At the PBEsol level, the (001) surface of C49 HfSi2 (Cmcm) shows a specific surface energy of 1.7 J/m2.
At the r²SCAN level, the (011) surface of RbAu3Ga2 (Pnma) shows a specific surface energy of 0.6 J/m2.